Na2 O4 Sr1 Zn2 in C2/m by r²SCAN => calculated minimum direct energy gap 2.29 eV
Au6 Ba2 Sn1 Zn1 in C2/m by r²SCAN => 5p orbital population per Ba atom (occupied states) 6.0, centroid of the occupied Ba 5p PDOS (E$_F$ = 0) -14.13 eV, 5d orbital population per Au atom (occupied states) 9.8, centroid of the occupied Au 5d PDOS (E$_F$ = 0) -4.54 eV, 3d orbital population per Zn atom (occupied states) 10, centroid of the occupied Zn 3d PDOS (E$_F$ = 0) -7.56 eV
Mn1 O20 Ru4 Sr10 in I4/mmm by r2SCAN+U => enthalpy of formation -2.50 eV per atom
Cu1 Fe1 Ti2 in P4/mmm by r²SCAN => local magnetic moment on Ti 0.66 Bohr magnetons, local magnetic moment on Fe -1.79 Bohr magnetons, local magnetic moment on Cu 0.09 Bohr magnetons
Mn1 Ni5 P1 in P4/mmm by r²SCAN => shear modulus 88.3 GPa, elastic modulus (E) 230 GPa, Poisson's ratio 0.30, ρ 7.93 g/cc, bulk modulus under hydrostatic loading 193 GPa, universal elastic anisotropy index 0.32
Cl6 Rb2 W1 in C2/m by r2SCAN+U+rVV10 => average Bader volume per Rb atom 26.9 Å^3, average Bader volume per W atom 12.8 Å^3, average Bader volume per Cl atom 29.6 Å^3
Ir2 Np1 Si2 in P4/nmm by r²SCAN => net spin moment 0.00 μ_B/atom
Cr2Fe3Al3 in Immm by r²SCAN => net spin moment 0.00 μ_B/atom
Al7 Au1 Ba2 in P4mm by r²SCAN => spectral width of the hyperbolic regime 0.00 eV, average interband ε₂ between 800 and 2500 nm 33
Ga2Ti2O7 in P21/c by r²SCAN => stiffness matrix element C$_{44}$ 27.3 GPa, stiffness matrix element C$_{55}$ 33.1 GPa, stiffness matrix element C$_{66}$ 20.5 GPa, stiffness matrix element C$_{15}$ 28.9 GPa, stiffness matrix element C$_{25}$ 32.7 GPa, stiffness matrix element C$_{35}$ 26.2 GPa
Mg8 Sb1 in I4/mmm by r²SCAN => calculated band gap 0.00 eV
Ag1 Cr1 Ti1 in P4/nmm by r²SCAN => worst-axis ρ$_{0λ}$ 60.1 ×10⁻¹⁶ Ω m²